Computed values

(101) surface of α-cristobalite SiO2 with a single-silanol density of 4.9 nm⁻², O atom (in C9H17N2O3Zr; bonded to H and O; accepting an H bond from O, donating an H bond to O) of the adsorbed product of the step O-Zr(C5H5)(NMe2)2* + O3 → O-Zr(C5H5)(NMe2)(NMeCH2-OOOH)* (earlier: ZrCp(NMe2)3 binds at O-H and loses NMe2 as HNMe2), surface coverage 0.61 nm⁻² by r2SCAN ΔSCF on r2SCAN+rVV10 geometries (remark: its lab check passed, but had no case like this; the product may have lower forms; less sure, as electrons probably drifted into a level that the hole pulls down) → O 1s binding energy (referenced to the vacuum level of the adsorbate-free surface, calibrated to one measured line) 539.14 eV, O 1s core-level shift with respect to the substrate line 1.16 eV, final-state contribution to the O 1s core-level shift relative to the substrate peak -0.30 eV